Task: estimate the harmonic transition-state theory on rev-vdW-DF2 result for the surface step Ti(C6H6)2* → Ti(C6H6)* + C6H6* on Si-terminated C54-TiSi2(111) with a preadsorbed Si coverage of 8.8 nm⁻² (1.82 nm² cell) (remark: this method missed its lab check on clean surfaces' barriers; the search may have missed a lower arrangement of the layer; DFT didn't follow the whole path; may be too fast, as any rise to the separated fragments isn't counted).
Answer: log10 k_f(200 °C) in s⁻¹ 5.0, log10 k_f(300 °C) in s⁻¹ 6.8, log10 k_f(400 °C) in s⁻¹ 8.0 and log10 of the reactive sticking probability at 300 °C 0.0

Task: estimate the harmonic transition-state theory on RPBE//rev-vdW-DF2 result for the I-loss step SiIN(C(CH3)(NCH3))(CH3)* → SiN(C(CH3)(NCH3))(CH3)* + I* on the mixed Ni/Si-terminated NiSi(010) slab (axes b < a < c).
Answer: log10 k_f(200 °C) in s⁻¹ 10.2, log10 k_f(300 °C) in s⁻¹ 10.5, log10 k_f(400 °C) in s⁻¹ 10.8 and log10 k_b (s⁻¹ per site, unit coverages) at 300 °C 5.5

Task: estimate the harmonic transition-state theory on r2SCAN+rVV10//rev-vdW-DF2 result for the decomposition of NbBr5* to NbBr4* + Br* over silicon-terminated NbSi2(10-12) with preadsorbed hydrogen (9.8 atoms/nm²) (1.53 nm² cell) (remark: the same calculation in rev-vdW-DF2 missed its lab check on clean surfaces' barriers; the surface itself rearranges; the layer rearranges into a higher form than its reference, and a lower one may exist; it may split as it lands; may be too fast, as any rise to the separated fragments isn't counted).
Answer: log10 k_f(200 °C) in s⁻¹ 11.5, log10 k_f(300 °C) in s⁻¹ 11.7 and log10 k_f(400 °C) in s⁻¹ 11.9

Q: What does harmonic transition-state theory on rev-vdW-DF2 give for the loss of one H atom from adsorbed CH3CH(CH3)CH3 to the Al/Ru-terminated RuAl(110) surface, leaving CH3C(CH3)CH3* and H* (remark: this method missed its lab check on barriers)?
A: The log10 k_f(200 °C) in s⁻¹ is 4.4, the log10 k_f(300 °C) in s⁻¹ is 5.8, the log10 k_f(400 °C) in s⁻¹ is 6.8, the log10 k_b (s⁻¹ per site, unit coverages) at 300 °C is 7.4 and the log10 of the reactive sticking probability at 300 °C is -4.8.

Task: estimate the harmonic transition-state theory on r2SCAN+rVV10//rev-vdW-DF2 result for the reaction SiH3N(CH3)2* → N(CH3)2* + SiH3* on Si-terminated IrSi(011) (axes b < a < c) precovered with 5.1 F per nm² (1.57 nm² cell) (remark: the same calculation in rev-vdW-DF2 missed its lab check on clean surfaces' barriers; it may split as it lands; the surface itself rearranges; only an estimate, as no saddle converged; may be too fast, as any rise to the separated fragments isn't counted).
Answer: log10 k_f(200 °C) in s⁻¹ 2.8, log10 k_f(300 °C) in s⁻¹ 4.4 and log10 k_f(400 °C) in s⁻¹ 5.5

Q: What does harmonic transition-state theory on rev-vdW-DF2 give for the reaction Rh(CH2CHCHCH2)(Cp)* → Rh(CH2CHCHCH2)* + (Cp)* on Rh(211) precovered with 11.2 H per nm² (1.78 nm² cell) (remark: this method missed its lab check on clean surfaces' barriers; may be too fast, as any rise to the separated fragments isn't counted)?
A: The log10 k_f(200 °C) in s⁻¹ is 10.2, the log10 k_f(300 °C) in s⁻¹ is 10.7, the log10 k_f(400 °C) in s⁻¹ is 11.2 and the log₁₀ of the reaction probability per gas-surface collision at 300 °C, without blocking by the layer is 0.0.

Task: estimate the harmonic transition-state theory on RPBE//rev-vdW-DF2 result for CH3NC(CH3)O* dissociation to CH3C(O)NCH2* + H* at the (0001) surface of cobalt.
Answer: log10 k_f(200 °C) in s⁻¹ 5.2, log10 k_f(300 °C) in s⁻¹ 6.6, log10 k_f(400 °C) in s⁻¹ 7.5 and log10 k_b (s⁻¹ per site, unit coverages) at 300 °C 7.6

Q: What does harmonic transition-state theory on RPBE//rev-vdW-DF2 give for the reaction SiHCl3* → SiHCl2* + Cl* on Si-terminated CoSi2(111) precovered with 3.6 CO per nm² (1.12 nm² cell) (remark: the reactant is unbound in this method, so this means little)?
A: The log10 k_f(200 °C) in s⁻¹ is -2.3, the log10 k_f(300 °C) in s⁻¹ is 0.3 and the log10 k_f(400 °C) in s⁻¹ is 2.1.

Task: estimate the harmonic transition-state theory on optB88-vdW//rev-vdW-DF2 result for the reaction Si3H8* + Cl* → SiH3SiH2SiH2* + HCl* on Co/Si-terminated CoSi(100) precovered with 8.5 Cl per nm² (1.17 nm² cell) (remark: the same calculation in rev-vdW-DF2 missed its lab check on clean surfaces' barriers; the surface itself rearranges; it may split as it lands; the layer rearranges into a higher form than its reference, and a lower one may exist; the barrier may be too high, as the path starts above the reactants' lowest state).
Answer: log10 k_fwd (s⁻¹ per site, unit coverages) at 200 °C -12.1, log10 k_fwd (s⁻¹ per site, unit coverages) at 300 °C -8.0 and log10 k_fwd (s⁻¹ per site, unit coverages) at 400 °C -5.2

Q: What does harmonic transition-state theory on RPBE//rev-vdW-DF2 give for WOI3* dissociation to WI3* + O* at the (110) surface of tungsten (remark: further bonds break past the saddle)?
A: The log10 k_f(200 °C) in s⁻¹ is 9.8, the log10 k_f(300 °C) in s⁻¹ is 10.3 and the log10 k_f(400 °C) in s⁻¹ is 10.7.

Q: What does harmonic transition-state theory on rev-vdW-DF2 give for the surface step cod* → cyclo[CH2CH2CHCHCH2CHCHCH]* + H* on Ir(100) (cod: 1,5-cyclooctadiene) (remark: this method missed its lab check on barriers)?
A: The log10 k_f(200 °C) in s⁻¹ is 9.4, the log10 k_f(300 °C) in s⁻¹ is 9.9, the log10 k_f(400 °C) in s⁻¹ is 10.4, the log10 k_b (s⁻¹ per site, unit coverages) at 300 °C is 3.2 and the log10 of the reactive sticking probability at 300 °C is 0.0.

Task: estimate the harmonic transition-state theory on r2SCAN+rVV10//rev-vdW-DF2 result for the conversion of adsorbed CH3CH2OH to adsorbed CH2CH2OH plus adsorbed hydrogen on Ru(0001) covered beforehand by 1.3 hfac per nm² (1.59 nm² cell, hfac: hexafluoroacetylacetonate) (remark: the same calculation in rev-vdW-DF2 missed its lab check on clean surfaces' barriers).
Answer: log10 k_f(200 °C) in s⁻¹ 5.5, log10 k_f(300 °C) in s⁻¹ 6.7, log10 k_f(400 °C) in s⁻¹ 7.5 and log10 k_b (s⁻¹ per site, unit coverages) at 300 °C 4.5